Calculated properties

AlMgY<sub>2</sub> (No. 123), neutral antisite yttrium on the aluminum sublattice, simulation box of 32 atoms
functional: r²SCAN
mean radial displacement of the defect's first coordination shell (positive outward): 0.145 Å
largest atomic shift in the host crystal: 0.190 Å